| Crystal | System | Method | Remark | Result |
|---|---|---|---|---|
| clean Mo(110) | full inhibitor layer of 1,3-diisopropylimidazol-2-ylidene (bound by IiPr → C9H15N2* + ½ H2), 2.0 molecules per nm² in a 1.54 nm² surface cell | r2SCAN+rVV10 | - | diameter of the widest opening once the most weakly held molecule is removed 5.8 Å; fraction of the surface covered by the molecules' van der Waals spheres 0.93; diameter of the widest opening 1.4 Å; mean height of the molecules' top atoms above the surface 5.3 Å |
| clean W(110) | ordered monolayer of the carboxylic acid C11H5F17O2 (R-COOH → RCOO* + ½ H2, R = 1H,1H,2H,2H-perfluorodecyl), coverage 3.54 molecules nm⁻², 1 per surface cell | rev-vdW-DF2 | this kind of calculation missed its lab check; a carboxylate has bent over, and binds through its carbon too | monolayer thickness (from the uncoated surface's top atom to the molecules', not counting H) 15.5 Å |
| reaction Rh(OAc)(g) → Rh(g) + OAc(g) | - | CCSD(T)//ωB97X-D3(BJ) | not checked against measurements; a ground state's spin is unsure; an atom's spin-orbit lowering may be too small | bond dissociation energy at 0 K 3.66 eV |
| delta-TiN | Re-for-Ti substitution | RPBE | not checked against measurements | relaxation volume 0.7 Å³; slope of the formation energy with tensile biaxial strain in the (001) plane -17 meV/%; slope of the formation energy with tensile strain under uniaxial stress along [100] -7 meV/% |